First-principles data

DFT (PBEsol) gives monoclinic K2IBr3 [C2/m] a mean Br NN distance of 2.917 angstrom and a mean I NN distance of 2.702 angstrom.
DFT (PBEsol) gives tetragonal Pd2Au2Al [I4/mmm] a calculated band-gap energy of 0.00 eV.
PET-OMat-S (machine-learned potential) gives orthorhombic AlSc2In2N5 [Imm2] a formation enthalpy of -0.83 eV per atom.
PET-OMat-S (machine-learned potential) gives In2GaP2Sb [I-4m2] (at 2 GPa) an isotropic average of the lattice thermal conductivity tensor at 300 K of 8.353 W/mK, a 300 K lattice thermal conductivity (LTC) transverse to the c axis of 10.08 W/mK and an isotopically pure lattice thermal conductivity κ_pure at 300 K, averaged over x, y and z of 8.423 W/mK.
r2SCAN meta-GGA predicts that trigonal Ga3AlPAs3 [P3m1] (-2% (0001) biaxial strain) has a frequency of the lowest Γ-point optical mode (negative values denote imaginary frequencies) of 52.56 cm-1.
EV93 gives Fr2MoCuI6 [Fm-3m] (remark: not the ground state) a magnetic moment per atom of 0.30 μ_B/atom.
HSE06 hybrid DFT gives rhombohedral CdPtH6 [R-3] a formation enthalpy of 0.03 eV per atom.
PET-OMat-S (machine-learned potential) gives trigonal GaSiO3 [P-31m] an atomic volume of 11.8 Å³ per atom.
PBEsol+D3(BJ) predicts that monoclinic MgZnP [C2/m] has an atomic volume of 17.3 Å³ per atom.
r2SCAN meta-GGA gives tetragonal RuAl7 [P4/mmm] a ρph(300 K) in the ab plane of 9.940 μΩ cm, a phonon-limited electrical resistivity ρc at 300 K of 15.70 μΩ cm, an electron-phonon coupling constant λ of 0.506 and an electron mean free path (EMFP) at 300 K of 8.751 nm.
r2SCAN meta-GGA gives rhombohedral Mg3CdSTe3 [R3m] (remark: without LO-TO splitting) a highest phonon wavenumber at q = 0 (without LO–TO splitting) of 296 cm-1.
PET-OMat-S (machine-learned potential) gives VZrTaO6 [P42nm] an elastic modulus C44 of 59.29 GPa, a VRH Poisson's ratio of 0.325, a longitudinal wave velocity of the polycrystalline aggregate of 6.917 km/s, a polycrystalline transverse sound velocity of 3.522 km/s and a Debye temperature from elastic constants of 512.5 K.
DFT (PBEsol) gives Cs2HfBr5I [I4mm] (-1% uniaxial strain along [110]) a total energy per atom referenced to zero strain of 0.133 meV atom⁻¹ and a uniaxial normal stress (compression negative) of -0.116 GPa.
r2SCAN meta-GGA gives orthorhombic NbGa [Cmcm] (-1% (010) biaxial strain) (remark: without LO-TO splitting) a highest phonon wavenumber at q = 0 (without LO–TO splitting) of 308 cm-1.
DFT (PBEsol) predicts that tetragonal MgZnTe2 [I-42d] (remark: without LO-TO splitting) has a highest phonon wavenumber at q = 0 (without LO–TO splitting) of 255 cm-1.
r2SCAN meta-GGA gives tetragonal Ti3MoIn2 [P4/mmm] a ρph(300 K) in the ab plane of 81.12 μΩ cm, an electron-phonon coupling constant λ of 0.641 and an electron mean free path (EMFP) at 300 K of 3.673 nm.
SG4 predicts that monoclinic Sr3CaSe8 [P2] has a calculated minimum direct band gap of 0.364 eV.
r2SCAN meta-GGA predicts that tetragonal Ir2RhPt [I-4m2] has a ρλ perpendicular to the c-axis of 4.545 10⁻¹⁶ Ω m² and an out-of-plane (c-axis) ρλ product of 6.939 10⁻¹⁶ Ω m².
SCAN+rVV10 predicts that orthorhombic WAu5 [Cmmm] (remark: doubtful: it includes the strain energy of another functional's geometry) has a formation enthalpy of 0.36 eV per atom.
HSE06 hybrid DFT gives Zr4AsC2S [P-6m2] a mean density of states in a window of roughly ±0.2 eV centred on EF of 0.325 states/eV per atom.
HSE06 hybrid DFT predicts that HfZr3Hg2 [P4mm] has a mean density of states in a window of roughly ±0.2 eV centred on EF of 0.655 states/eV per atom, a shear modulus (VRH average) of 47.67 GPa, a VRH Young's modulus of 125.3 GPa, an elastic modulus C11 of 174.6 GPa, an elastic modulus C12 of 62.68 GPa and an elastic modulus C13 of 101.2 GPa.
HSE06 hybrid DFT predicts that orthorhombic SnGe7 [Pmm2] has a formation enthalpy of 0.03 eV per atom.
r2SCAN+rVV10 predicts that trigonal BaPdBiO6 [P312] (constrained to the BaPdSbO6 lattice) has a calculated band-gap energy of 0.00 eV.
r2SCAN meta-GGA predicts that cubic SrAu2 [Fd-3m] has a formation enthalpy of -0.62 eV per atom.